crystal; symmetry; functional; result
AlPS4; I-4, No. 82; r²SCAN shifted to the HSE06 gap; "refractive index at 589 nm (across c) 2.32; refractive index at 589 nm (along c) 2.27"
Ca4H5Si3B5O20; P1, No. 1; r²SCAN shifted to the HSE06 gap; "refractive index at 589 nm (at 39° from a) 1.64; refractive index at 589 nm (at 45° from b) 1.65; refractive index at 589 nm (at 29° from c) 1.67"
Ba3La7Cr7Ti3O30; P1; r²SCAN+U shifted to the HSE06 gap; "refractive index at 589 nm (along b) 2.29; refractive index at 589 nm (nearly perpendicular to the ab plane) 2.30; refractive index at 589 nm (nearly perpendicular to the bc plane) 2.31"
RbCsSiTe3; C2/m, No. 12; r²SCAN+rVV10 shifted to the HSE06 gap; "refractive index at 589 nm (along b) 2.26; refractive index at 589 nm (at 6° from a) 2.45; refractive index at 589 nm (nearly perpendicular to the ab plane) 2.52"
V2PbCl6; P-31m, No. 162; r²SCAN+U+rVV10 shifted to the HSE06 gap; "refractive index at 589 nm (across c) 2.02; refractive index at 589 nm (along c) 2.03"
MgCd7O8; P3m1; r²SCAN shifted to the HSE06 gap; "refractive index at 589 nm (across c) 2.17; refractive index at 589 nm (along c) 2.30"
ZrP2S8; P-4n2, No. 118; r²SCAN+rVV10 shifted to the HSE06 gap; "refractive index at 589 nm (across c) 2.50; refractive index at 589 nm (along c) 2.37"
Cs4PdP2S8; P-1; r²SCAN+rVV10 shifted to the HSE06 gap; "refractive index at 589 nm (at 28° from b) 2.03; refractive index at 589 nm (at 6° from a) 2.04; refractive index at 589 nm (at 35° from c) 2.28"
TcLaNa2N4; Pmn2_1, No. 31; r²SCAN shifted to the HSE06 gap; "refractive index at 589 nm (along a) 2.73; refractive index at 589 nm (along b) 2.45; refractive index at 589 nm (along c) 2.52"
NbKOCl4; C2, No. 5; r²SCAN+rVV10 shifted to the HSE06 gap; "refractive index at 589 nm (along b) 1.93; refractive index at 589 nm (at 47° from c) 2.05; refractive index at 589 nm (at 29° from a) 2.07"
Cs2PbHgO4; C2; r²SCAN shifted to the HSE06 gap; "refractive index at 589 nm (at 6° from a) 2.03; refractive index at 589 nm (along b) 2.06; refractive index at 589 nm (nearly perpendicular to the ab plane) 2.26"
PaLiKTe3; Cmcm, No. 63; r²SCAN+rVV10 shifted to the HSE06 gap; "refractive index at 589 nm (along a) 2.63; refractive index at 589 nm (along b) 2.39; refractive index at 589 nm (along c) 2.56"
K2Mn(PO4)2; P-3; r²SCAN+U shifted to the HSE06 gap; "refractive index at 589 nm (across c) 1.86; refractive index at 589 nm (along c) 1.85"
C12H14N4O6Zn; P-1, No. 2; r²SCAN+rVV10 shifted to the HSE06 gap; "refractive index at 589 nm (at 51° from a) 1.49; refractive index at 589 nm (at 12° from c) 1.81; refractive index at 589 nm (at 38° from b) 1.92"
ordered Cs0.5Rb0.5CaBi; P4mm, No. 99; r²SCAN+rVV10 shifted to the HSE06 gap; "refractive index at 589 nm (across c) 3.22; refractive index at 589 nm (along c) 3.38"
CuAg2Br4; I-42m, No. 121; r²SCAN+rVV10 shifted to the HSE06 gap; "refractive index at 589 nm (across c) 1.88; refractive index at 589 nm (along c) 1.82"
Bi2BaNa2Rb2; R-3m, No. 166; r²SCAN shifted to the HSE06 gap with spin–orbit coupling; "refractive index at 589 nm (across c) 2.80; refractive index at 589 nm (along c) 2.75"
AlBiAg2Se4; Pmn2_1, No. 31; r²SCAN+rVV10 shifted to the HSE06 gap; "refractive index at 589 nm (along a) 3.95; refractive index at 589 nm (along b) 3.01; refractive index at 589 nm (along c) 3.45"
NiPdB2O6; R-3, No. 148; r²SCAN+U shifted to the HSE06 gap; "refractive index at 589 nm (across c) 2.71; refractive index at 589 nm (along c) 2.41"
CeLiTe2; R-3m, No. 166; r²SCAN+rVV10 shifted to the HSE06 gap; "refractive index at 589 nm (across c) 2.81; refractive index at 589 nm (along c) 2.70"
K2CaCd2S4; C2/m; r²SCAN+rVV10 shifted to the HSE06 gap; "refractive index at 589 nm (along c) 2.17; refractive index at 589 nm (along b) 2.20; refractive index at 589 nm (perpendicular to the bc plane) 2.23"
La2RbC6O6N6Cl; P6_3/m, No. 176; r²SCAN shifted to the HSE06 gap; "refractive index at 589 nm (across c) 1.95; refractive index at 589 nm (along c) 1.68"
SnNa2O3; C2/m, No. 12; r²SCAN shifted to the HSE06 gap; "refractive index at 589 nm (perpendicular to the ab plane) 1.76; refractive index at 589 nm (along b) 1.81; refractive index at 589 nm (along a) 1.81"
SrIF; P4/nmm, No. 129; r²SCAN shifted to the HSE06 gap with spin–orbit coupling; "refractive index at 589 nm (across c) 1.93; refractive index at 589 nm (along c) 1.87"